- NiSi (space group Pnma), free-standing 0.77 nm thick (100) film, 12 atomic layers, both faces Si-terminated and cut 0.87 Å above the next Ni layer, with 5.4 F atoms/nm² adsorbed in an ordered layer on the top face: PBEsol on rescaled r²SCAN geometries (remark: not checked against measurements) E_ads per F atom (vs. ½ F2, negative = exothermic, ZPE excluded) -4.20 eV
- cubic Al (space group Fm-3m), freestanding 0.69 nm thick membrane with (111) surface orientation, made, slab of 3 atomic layers, ordered F adlayer (7.3 atoms/nm²) on the top surface: r²SCAN (remark: not checked against measurements; partly reconstructed from the ideal cut) E_ads per F atom (vs. ½ F2, negative = exothermic, ZPE excluded) -4.27 eV